At the RPBE level, CoPdTe4 [P2/m] shows a density of states within about 0.4 eV of the Fermi energy of 0.431 states/eV per atom.

According to PBE+D4, a (10-10)-oriented surface of gallium nitride (5.5 Å film) has an ionization potential (IP) of 5.70 eV. As measured, GaN (P63mc) has an ionisation energy of 7.5 eV (p-type; sum of electron affinity and band gap).

At the PBE+D3(BJ) level, a (0001) slab of silicon nitride (about 7 Å thick, with P for the outermost N) shows a calculated bandgap energy of 1.51 eV.

According to r2SCANh, a neutral Zn-on-Co antisite in Co3Zn2O8 [P63mc] (26-atom cell) has a total magnetization of the cell of 7 μ_B and a maximum atom-resolved spin moment of 0.803 μ_B.